When a near-interface Ge vacancy, SiO2 on relaxed (001) Si0.25Ge0.75 (Si0.25Ge0.75 side of interface 2, d = 9.0 Å, NN = 3 Ge + 1 Si) is calculated with hybrid DFT (HSE06) (remark: one site in one model; one charge is only metastable; not converged with the cell's size; this method missed its lab check), the trap energy ET − Ev in Si0.25Ge0.75 band-edge reference, vertical transition -3 → -4 is 1.36 eV, the E(q = -4, geometry of q = -3) − E(q = -4, relaxed geometry) is 0.17 eV, the trap energy ET − Ev in Si0.25Ge0.75 band-edge reference, vertical transition -4 → -3 is 1.10 eV, the E(q = -3, geometry of q = -4) − E(q = -3, relaxed geometry) is 0.10 eV and the mass-weighted distortion ΔQ (-3/-4) is 2.5 amu^½ Å.